Calculated properties

UNI (P4/nmm, No. 129), atomically thin sheet, thickness of 2 layers
functional: rVV10
remark: doubtful
density of states within about 0.2 eV of the Fermi energy: 1.193 states/eV per atom
spin polarization around the Fermi energy: 100 %

Ti₂Rh₃Cu, (101̄0)-oriented film, thickness ≈ 7 Å, indexed as {211} in the underlying cubic cell, Au substituted for the outermost Cu
functional: DFT-r2SCAN
density of states within about 0.2 eV of the Fermi energy: 0.728 states/eV per atom

RuCo₂Al₃ (P4/mmm, No. 123), (110)-oriented surface, slab thickness = 8.2 Å
functional: DFT-r2SCAN
remark: doubtful: the cells may be in different spin or electronic states, so their differences needn't come from the stated change
density of states within about 0.2 eV of the Fermi energy: 0.633 states/eV per atom

Nb6NiCu (I4/mmm), (100) surface, 6.9 Å film
functional: HISS
density of states within about 0.2 eV of the Fermi energy: 0.788 states/eV per atom

PtPdSi₄ (R3̄m, No. 166), (112̄0)-oriented surface, slab thickness = 6.1 Å
functional: DFT-PBEsol
density of states within about 0.2 eV of the Fermi energy: 0.403 states/eV per atom

CaCuBi (F4̄3m, No. 216)
functional: SOGGA
density of states within about 0.2 eV of the Fermi energy: 0.079 states/eV per atom

Sc₂PtSn (P2₁/m, No. 11), (010)-oriented surface, slab thickness = 8.8 Å
functional: DFT-HSE06
density of states within about 0.2 eV of the Fermi energy: 0.295 states/eV per atom

PtNi₅ (P4/mmm, No. 123), (101)-oriented surface, slab thickness = 12.5 Å
functional: DFT (LDA)
density of states within about 0.2 eV of the Fermi energy: 1.793 states/eV per atom
spin polarization around the Fermi energy: -74.51 %
largest on-site spin moment: 0.800 Bohr magnetons

Sc₄Rh₂NiGa (R3̄m, No. 166)
functional: DFT-PBEsol
density of states within about 0.2 eV of the Fermi energy: 0.595 states/eV per atom
G_H: 44.88 GPa
VRH-averaged elastic modulus E: 120.3 GPa
elastic stiffness constant C11: 188.2 GPa
elastic stiffness constant C12: 99.98 GPa
elastic stiffness constant C13: 89.71 GPa

SrAuGa₂Sn (Imm2, No. 44)
functional: mBEEF
density of states within about 0.2 eV of the Fermi energy: 0.308 states/eV per atom

Zr3TaTe8 (R-3m), sheet, 1 layer
functional: r2SCAN+SOC
remark: doubtful
density of states within about 0.2 eV of the Fermi energy: 0.374 states/eV per atom

TiPd₃ (I4/mmm, No. 139), (100)-oriented surface, slab thickness = 3.9 Å
functional: DFT-r2SCAN
density of states within about 0.2 eV of the Fermi energy: 1.018 states/eV per atom

MgPd₃Cu₂ (P3̄m1, No. 164), (101̄0)-oriented surface, slab thickness = 11.1 Å
functional: DFT (LDA)
density of states within about 0.2 eV of the Fermi energy: 0.265 states/eV per atom

Pt₈Te (I4/mmm, No. 139), (001)-oriented surface, slab thickness = 5.9 Å
functional: DFT-PBEsol
density of states within about 0.2 eV of the Fermi energy: 1.089 states/eV per atom

Sr5Ca (P4/mmm), (101) surface, 13.2 Å film
functional: DFT-r2SCAN
density of states within about 0.2 eV of the Fermi energy: 1.479 states/eV per atom

La₂Ir (P3̄m1, No. 164), (101̄0)-oriented surface, slab thickness = 3.6 Å
functional: r2SCAN+SOC
density of states within about 0.2 eV of the Fermi energy: 1.574 states/eV per atom

Ti₃Nb₂Ru₅ (P4/mmm, No. 123), (101)-oriented surface, slab thickness = 9.0 Å
functional: DFT-HSE06
density of states within about 0.2 eV of the Fermi energy: 0.455 states/eV per atom

TaW (Fd3̄m, No. 227)
functional: DFT (LDA)
density of states within about 0.2 eV of the Fermi energy: 0.708 states/eV per atom
mean Fermi velocity ⟨v_F⟩: 6.879 10⁵ m/s

Nb₄V₂Mo₃ (P3̄m1, No. 164), (0001)-oriented surface, slab thickness = 16.3 Å
functional: DFT (LDA)
density of states within about 0.2 eV of the Fermi energy: 0.919 states/eV per atom

BaGa₂Si₂ (Cmcm, No. 63), (100)-oriented surface, slab thickness = 6.4 Å
functional: DFT-HSE06
density of states within about 0.2 eV of the Fermi energy: 0.355 states/eV per atom

MgIr₄, (110)-oriented film, film thickness ~13 Å, {210}-oriented with respect to the parent cubic axes
functional: DFT-PBEsol
density of states within about 0.2 eV of the Fermi energy: 0.838 states/eV per atom

RhCoCuAl₃ (Amm2, No. 38), (010)-oriented surface, slab thickness = 6.2 Å
functional: DFT-HSE06
density of states within about 0.2 eV of the Fermi energy: 0.243 states/eV per atom

VCo₂Si₃ (R3m, No. 160), (112̄0)-oriented surface, slab thickness = 3.7 Å
functional: DFT-r2SCAN
density of states within about 0.2 eV of the Fermi energy: 0.688 states/eV per atom

BaSrPdAl (R3m, No. 160), (112̄0)-oriented surface, slab thickness = 11.0 Å
functional: DFT-HSE06
density of states within about 0.2 eV of the Fermi energy: 0.764 states/eV per atom